compound, symmetry, method, result
orthorhombic Ag₄Al₃, Immm, r²SCAN, elastic constant C11 144 GPa; elastic constant C12 93.3 GPa; elastic constant C13 68.2 GPa; elastic constant C22 124 GPa; elastic constant C23 94.4 GPa; elastic constant C33 180 GPa
BaNiPuS3, Cmcm, r²SCAN, d_NN(Ni–S) 2.29 Å; d_NN(Pu–S) 2.68 Å; d_NN(Ba–S) 3.14 Å
orthorhombic Sn₃B₃O₇F, Pna2₁, r²SCAN, Sn 5s orbital occupancy per atom 1.6; centre of gravity of the occupied Sn 5s states with respect to the top of the valence band -3.74 eV; Sn 5p orbital occupancy per atom 1.1; centre of gravity of the occupied Sn 5p states with respect to the top of the valence band -2.81 eV; B 2p orbital occupancy per atom 1.1; centre of gravity of the occupied B 2p states with respect to the top of the valence band -6.12 eV
cubic CuBeCr₄S₈, F4̄3m, r²SCAN, Cu 3d orbital occupancy per atom 9.6; occupied Cu 3d band centre relative to E_F -2.25 eV; Cr 3d orbital occupancy per atom 4.7; occupied Cr 3d band centre relative to E_F -2.34 eV; S 3p orbital occupancy per atom 4.7; occupied S 3p band centre relative to E_F -3.37 eV
Sr2Zn3Ga, Cm, r²SCAN, product of resistivity and electron mean free path along the least favourable axis 30.2 ×10⁻¹⁶ Ω m²
triclinic Ba₂NiTe₄O₁₀Cl₂, P1̄, r2SCAN+U shifted to the HSE06 gap, threshold energy for direct absorption of 1 per micrometer 4.59 eV; theoretical offset of the absorption onset above the band gap 0.08 eV; threshold energy for direct absorption of 10 per micrometer 5.41 eV; α at 589 nm (direct transitions only) 0.00 per μm; maximum theoretical PV efficiency for a 0.5-micrometer-thick absorber (direct absorption only) 0.0 %
Ni3Ir, Pnma, r²SCAN, bulk elastic modulus 244 GPa
NpRh2Si2, I4/mmm, r²SCAN, Bader volume averaged over Np sites 19.8 Å³; Bader volume averaged over Rh sites 18.0 Å³; Bader volume averaged over Si sites 13.7 Å³
hexagonal Sc₂CS, P6₃/mmc, r²SCAN, formation energy -1.5 eV/atom
Ca3C3Br2, Cmcm, r2SCAN+SOC, hole-band spin splitting 0.00 meV; α (VB spin splitting) 0.00 eV Å; conduction-band spin splitting 0.00 meV; spin-splitting parameter α of the conduction band 0.00 eV Å
orthorhombic FeNi₂Pt₃, Cmmm, r²SCAN, formation energy -0.2 eV/atom
monoclinic KFePaO₅, C2/c, r2SCAN+U, total magnetic moment per atom 0.0 μB/atom
monoclinic LiAg₅F₆, C2/m, r2SCAN shifted to the HSE06 gap, theoretical offset of the absorption onset above the band gap 1.16 eV; threshold energy for direct absorption of 10 per micrometer 3.55 eV; α at 589 nm (direct transitions only) 0.34 per μm; maximum theoretical PV efficiency for a 0.5-micrometer-thick absorber (direct absorption only) 9.5 %
rhombohedral Ti₃TaCo₄, R3̄m, r²SCAN, G 80.8 GPa; modulus of elasticity in tension 210 GPa; Poisson's ratio ν 0.30; density 8.54 g/cm^3; bulk modulus of elasticity 177 GPa; elastic anisotropy index Aᵁ 0.06
orthorhombic MgPt₂In, Pmm2, r²SCAN, mean atomic volume 17 A^3/atom
Tb6Br7, C2/m, r2SCAN+rVV10, Bader volume averaged over Tb sites 24.6 Å³; Bader volume averaged over Br sites 33.6 Å³
BaHfTe3, Pnma, r2SCAN+rVV10 shifted to the HSE06 gap, refractive index n (λ → ∞) 3.56; ε_inf 12.7; index of refraction n for 589 nm light 3.91; Δn (long-wavelength limit) 0.756; birefringence value (Δn) at λ = 589 nm 0.247; threshold energy for direct absorption of 1 per micrometer 0.35 eV
monoclinic RbTlZnI₄, P2₁/m, r2SCAN+rVV10, centre of gravity of the occupied Zn 3d states with respect to the top of the valence band -6.01 eV; I 5p orbital occupancy per atom 5.5; centre of gravity of the occupied I 5p states with respect to the top of the valence band -1.19 eV
orthorhombic Sc₃Ni₄Ge₄, Immm, r²SCAN, mean atomic volume 15 A^3/atom
Ba3In3Al2, Cmcm, r²SCAN, mean atomic volume 33 A^3/atom
cubic Y₁₂Ru₆In, Im3̄, r²SCAN, closest Ru–Ru contact distance 2.41 Å; d_NN(Y–Ru) 2.70 Å; d_NN(Y–In) 3.51 Å
rhombohedral Sc₄Rh₂PdCu, R3̄m, r²SCAN, elastic constant C11 190 GPa; elastic constant C12 98.5 GPa; elastic constant C13 94.8 GPa; elastic constant C33 193 GPa; elastic constant C44 41.0 GPa; elastic constant C14 -6.0 GPa
tetragonal Pd₃ZnAl₂, P4/mmm, r²SCAN, Pd 4d orbital occupancy per atom 9.4; occupied Pd 4d band centre relative to E_F -3.89 eV; Zn 3d orbital occupancy per atom 10; occupied Zn 3d band centre relative to E_F -7.59 eV; Al 3p orbital occupancy per atom 2.3; occupied Al 3p band centre relative to E_F -4.28 eV
cubic ScCu₆Al, Pm3̄, r²SCAN, Sc 3d orbital occupancy per atom 2.2; occupied Sc 3d band centre relative to E_F -2.57 eV; Cu 3d orbital occupancy per atom 9.7; occupied Cu 3d band centre relative to E_F -3.32 eV; Al 3p orbital occupancy per atom 2.8; occupied Al 3p band centre relative to E_F -3.96 eV